First-principles data

Crystal  Symmetry  Functional  Remark  net magnetization [μB per atom]
cubic Mg4MoN4  P-43m  DFT (r2SCAN)  doubtful  0.22